DFT results

With PBEsol+DMFT, we obtain for the (100) surface of FeRhNi2 [I4/mmm] (5.3 Å film) a maximum long-time d-shell magnetic moment in the paramagnetic phase of 2.832 μ_B and a largest instantaneous d-shell magnetic moment of 2.957 μ_B.